Relaxed structures from a DFT study of a neutral Bi atom on Si's site in clean Si(001)-2×1, with its top layer of As

They can include metastable forms and reference structures, such as a clean host or a free molecule. Learned potentials proposed many of the starting structures, and made any amorphous part.

A slab (As16BiH32Si207, net moment 1 μB), relaxed in r2SCAN+rVV10 with the first 64 atoms held:
256
Lattice="15.3748 0 0 0 15.3748 0 0 0 32.5" pbc="T T F"
H 1.133 1.922 6
H 2.711 1.922 6
H 4.977 1.922 6
H 6.554 1.922 6
H 8.82 1.922 6
H 10.398 1.922 6
H 12.664 1.922 6
H 14.242 1.922 6
H 1.133 5.766 6
H 2.711 5.766 6
H 4.977 5.766 6
H 6.554 5.766 6
H 8.82 5.766 6
H 10.398 5.766 6
H 12.664 5.766 6
H 14.242 5.766 6
H 1.133 9.609 6
H 2.711 9.609 6
H 4.977 9.609 6
H 6.554 9.609 6
H 8.82 9.609 6
H 10.398 9.609 6
H 12.664 9.609 6
H 14.242 9.609 6
H 1.133 13.453 6
H 2.711 13.453 6
H 4.977 13.453 6
H 6.554 13.453 6
H 8.82 13.453 6
H 10.398 13.453 6
H 12.664 13.453 6
H 14.242 13.453 6
Si 0 1.922 6.968
Si 3.844 1.922 6.968
Si 7.687 1.922 6.968
Si 11.531 1.922 6.968
Si 0 5.766 6.968
Si 3.844 5.766 6.968
Si 7.687 5.766 6.968
Si 11.531 5.766 6.968
Si 0 9.609 6.968
Si 3.844 9.609 6.968
Si 7.687 9.609 6.968
Si 11.531 9.609 6.968
Si 0 13.453 6.968
Si 3.844 13.453 6.968
Si 7.687 13.453 6.968
Si 11.531 13.453 6.968
Si 0 0 8.327
Si 3.844 0 8.327
Si 7.687 0 8.327
Si 11.531 0 8.327
Si 0 3.844 8.327
Si 3.844 3.844 8.327
Si 7.687 3.844 8.327
Si 11.531 3.844 8.327
Si 0 7.687 8.327
Si 3.844 7.687 8.327
Si 7.687 7.687 8.327
Si 11.531 7.687 8.327
Si 0 11.531 8.327
Si 3.844 11.531 8.327
Si 7.687 11.531 8.327
Si 11.531 11.531 8.327
Si 1.922 0 9.683
Si 5.764 0.001 9.692
Si 9.611 -0.001 9.684
Si 13.453 0 9.691
Si 1.922 3.843 9.684
Si 5.758 3.826 9.679
Si 9.617 3.825 9.67
Si 13.453 3.842 9.693
Si 1.922 7.688 9.686
Si 5.766 7.688 9.689
Si 9.608 7.687 9.682
Si 13.452 7.687 9.695
Si 1.922 11.533 9.684
Si 5.758 11.55 9.678
Si 9.617 11.549 9.671
Si 13.453 11.531 9.693
Si 1.921 1.921 11.042
Si 9.612 1.917 11.048
Si 5.73 5.747 11.025
Si 9.645 5.745 11.009
Si 1.919 5.765 11.043
Si 1.918 9.611 11.042
Si 5.729 9.63 11.023
Si 9.644 9.629 11.01
Si 1.921 13.454 11.043
Si 9.611 13.457 11.048
Si 5.765 1.918 11.063
Si 13.455 1.921 11.058
Si 13.456 5.764 11.059
Si 13.455 9.609 11.06
Si 5.764 13.458 11.062
Si 13.454 13.453 11.058
Si 7.696 5.549 12.264
Si 7.692 9.828 12.263
Si 0.01 1.922 12.413
Si 3.833 1.918 12.413
Si 7.697 1.899 12.415
Si 11.526 1.918 12.414
Si 0.01 5.765 12.416
Si 3.827 5.759 12.417
Si 11.528 5.759 12.418
Si 0.008 9.61 12.416
Si 3.827 9.616 12.416
Si 11.528 9.614 12.419
Si 0.01 13.453 12.413
Si 3.832 13.456 12.414
Si 7.697 13.476 12.415
Si 11.525 13.455 12.414
Si 0.015 0 13.776
Si 3.829 0 13.779
Si 7.703 0 13.789
Si 11.52 -0.001 13.78
Si 0.016 3.842 13.776
Si 3.825 3.838 13.778
Si 7.704 3.792 13.792
Si 11.523 3.838 13.779
Si 0.016 7.687 13.774
Si 3.776 7.688 13.768
Bi 7.713 7.689 13.799
Si 11.571 7.686 13.773
Si 0.015 11.533 13.776
Si 3.825 11.537 13.778
Si 11.523 11.536 13.779
Si 7.702 11.584 13.793
Si 5.763 0.001 15.114
Si 13.456 -0.001 15.111
Si 5.759 3.838 15.111
Si 13.459 3.84 15.113
Si 13.478 7.687 15.12
Si 5.759 11.536 15.113
Si 13.458 11.532 15.113
Si 1.922 0 15.17
Si 9.615 -0.002 15.174
Si 1.919 3.842 15.172
Si 9.619 3.839 15.175
Si 1.901 7.687 15.179
Si 1.919 11.534 15.172
Si 9.618 11.536 15.174
Si 5.539 7.689 15.279
Si 9.852 7.684 15.355
Si 1.922 1.92 16.547
Si 5.765 1.92 16.465
Si 13.457 1.92 16.462
Si 5.745 5.726 16.507
Si 1.923 5.761 16.549
Si 13.458 5.76 16.464
Si 1.921 9.614 16.549
Si 13.457 9.613 16.464
Si 5.743 9.65 16.509
Si 1.922 13.455 16.546
Si 5.763 13.455 16.466
Si 13.456 13.454 16.462
Si 9.616 1.919 16.551
Si 9.64 5.722 16.6
Si 9.639 9.649 16.598
Si 9.614 13.454 16.55
Si 3.887 1.921 17.869
Si 7.645 1.922 17.864
Si 11.584 1.919 17.869
Si 15.332 1.92 17.867
Si 3.87 5.747 17.897
Si 11.605 5.746 17.898
Si 7.647 5.762 17.876
Si 15.333 5.76 17.87
Si 3.868 9.628 17.897
Si 7.645 9.61 17.875
Si 11.604 9.629 17.898
Si 15.332 9.613 17.87
Si 3.885 13.455 17.869
Si 7.644 13.451 17.864
Si 11.582 13.455 17.869
Si 15.331 13.453 17.867
Si 3.908 0 19.23
Si 7.625 -0.001 19.226
Si 11.601 0 19.231
Si 15.312 -0.001 19.23
Si 7.627 3.838 19.233
Si 15.312 3.838 19.232
Si 3.908 7.688 19.233
Si 7.626 7.686 19.233
Si 11.603 7.687 19.234
Si 15.313 7.687 19.227
Si 7.625 11.535 19.232
Si 15.312 11.535 19.233
Si 3.898 3.827 19.251
Si 11.614 3.826 19.251
Si 3.897 11.548 19.25
Si 11.612 11.548 19.252
Si 1.922 0 20.46
Si 9.612 -0.001 20.454
Si 1.914 3.834 20.472
Si 9.616 3.839 20.459
Si 1.921 7.687 20.46
Si 9.615 7.687 20.458
Si 1.914 11.54 20.473
Si 9.613 11.534 20.459
Si 5.768 0 20.715
Si 13.458 -0.001 20.721
Si 5.768 3.839 20.721
Si 13.466 3.833 20.735
Si 5.767 7.687 20.719
Si 13.459 7.687 20.722
Si 5.767 11.535 20.721
Si 13.465 11.54 20.734
Si 1.917 1.914 21.774
Si 9.613 1.918 21.763
Si 1.922 5.764 21.764
Si 9.613 5.763 21.759
Si 1.922 9.61 21.764
Si 9.612 9.61 21.759
Si 1.918 13.46 21.774
Si 9.612 13.456 21.762
Si 5.769 1.918 22.129
Si 13.462 1.914 22.142
Si 5.769 5.764 22.127
Si 13.459 5.764 22.133
Si 5.768 9.61 22.127
Si 13.459 9.61 22.132
Si 5.769 13.456 22.129
Si 13.462 13.459 22.142
Si 0.18 1.913 23.309
Si 3.671 1.918 23.291
Si 7.867 1.919 23.289
Si 11.358 1.918 23.291
Si 0.18 5.766 23.295
Si 3.671 5.764 23.287
Si 7.867 5.764 23.285
Si 11.358 5.764 23.287
Si 0.18 9.609 23.294
Si 3.671 9.609 23.287
Si 7.867 9.61 23.285
Si 11.358 9.609 23.287
Si 0.18 13.462 23.308
Si 3.671 13.455 23.291
Si 7.866 13.456 23.289
Si 11.357 13.454 23.29
As 0.658 0 24.741
As 3.212 0 24.726
As 8.335 0 24.72
As 0.651 3.845 24.724
As 3.205 3.843 24.716
As 8.335 3.843 24.715
As 10.889 3.842 24.715
As 0.653 7.687 24.721
As 3.206 7.686 24.716
As 8.335 7.687 24.712
As 10.888 7.687 24.714
As 0.652 11.53 24.723
As 3.205 11.53 24.716
As 8.334 11.531 24.715
As 10.887 11.53 24.714
As 10.889 15.373 24.721
